Simulation summary

MgZnO2, Pmc2₁ phase, with 6.25% of Zn replaced by Ce (1.3 × 10^21 cm^-3), ordered alloy, neutral dopants in a periodic supercell, undoped r2SCAN lattice parameters, without SOC
functional: DFT-r2SCAN
remark: not checked against measurements; dopant states pin the Fermi level, so the carrier count is an estimate
majority-channel Ce d-level centroid in the conduction band, E − E_VBM: 6.18 eV
majority-spin conduction-band Ce d level, bottom relative to E_VBM: 6.03 eV
top of the spin-majority Ce d-derived band in the CB, measured from the VBM: 6.52 eV
fractional occupation of the majority-spin Ce d level in the CB: 0.0 %
Ce-projected weight of the spin-majority Ce d states in the conduction band: 50 %